DFT results

crystal & space group & system & functional & magnetic moment of Ca (at the transition state) [μB] & relaxation volume (at the transition state) [Å³] & shortest Ca-Ni distance (at the transition state) [Å] & shortest Ca-Al distance (at the transition state) [Å] \\
\hline
cubic nickel monoaluminide & Pm-3m & vacancy-assisted Ca migration, starting from Ca on Ni's site and a vacancy of Ni, whose lowest pair has Ca moved to Al's site & r2SCAN & 0 & 21.4 & 2.36 & 2.78 \\